HSE12s gives Ni2CdMn (space group I4/mmm) (lattice parameters set to MnCdAl2 values) a density of states within about 0.4 eV of the Fermi energy of 0.326 states/eV per atom, a spin polarization near the Fermi level of -13.62 % and a largest atomic spin magnetic moment of 4.609 μB.

GLLB-SC predicts that Sn2CaTe3 (space group P-3m1) (under biaxial strain of +1% in the (0001) plane) has a hole effective mass (harmonic mean over directions) of 0.176 mₑ.